Calculated properties

HISS run on Mg2GeO4 (Fddd) finished: conduction-band effective mass = 0.38 m₀
r²SCAN+D3(BJ) run on Bi2Sb4S4Te5 (Cm) (remark: doubtful: the gap is so narrow that the bands may be inverted) finished: conduction-band effective mass = 0.15 m₀
mBEEF run on Cs2PbCl2At2 (I4/mmm) finished: conduction-band effective mass = 0.37 m₀
PBEsol run on MgHgZn2S4 (Cm) finished: conduction-band effective mass = 0.15 m₀
r²SCAN+D3(BJ) run on HfZr3Se12 (Cm) finished: conduction-band effective mass = 0.42 m₀
LDA run on IrPS3Se (C2/m) (remark: doubtful) finished: conduction-band effective mass = 0.49 m₀
r2SCAN run on CaMg3B16 (Pm) finished: conduction-band effective mass = 0.56 m₀
PBEsol run on Rb2CuAgHfTe4 (C222) finished: conduction-band effective mass = 0.50 m₀
HISS run on SrAuP (P213) finished: conduction-band effective mass = 0.55 m₀
HLE17 run on MgCd3Te2Se2 (Cmm2) finished: conduction-band effective mass = 0.16 m₀
r²SCAN+SOC run on In2Al2AsSb3 (P1) finished: conduction-band effective mass = 0.07 m₀
r²SCAN+D3(BJ) run on 4H-AgI, nanosheet, 4L finished: conduction-band effective mass = 0.31 m₀
PBEsol run on NaLiC2N2 (Pmc21) (remark: doubtful) finished: conduction-band effective mass = 3.35 m₀
revTPSS run on K2ThAu2Te4 (C2/m) (remark: doubtful) finished: conduction-band effective mass = 0.59 m₀
r2SCAN run on HgZn3S2Se2 (Pmm2) finished: conduction-band effective mass = 0.12 m₀
r2SCAN run on Ba3Sr3BiSb2Cl3 (Cm) (remark: doubtful) finished: conduction-band effective mass = 0.45 m₀